Calculated properties

With optB88-vdW//r²SCAN+rVV10, we obtain for the reaction aniline → NHPh* + H* (by N-H scission, opening one of the surface's Si-O bonds) on NH2-terminated α-cristobalite SiO2(101) (4.9 NH2/nm²) (simulation cell cross-section 1.63 nm²) (remark: r2SCAN+rVV10 missed its lab check on barriers; the slab has a lower form; the surface is metastable, as it has a lower form) an activation barrier from the adsorbed state of 2.20 eV and an energy of the transition state with respect to the separated reactants of 1.38 eV.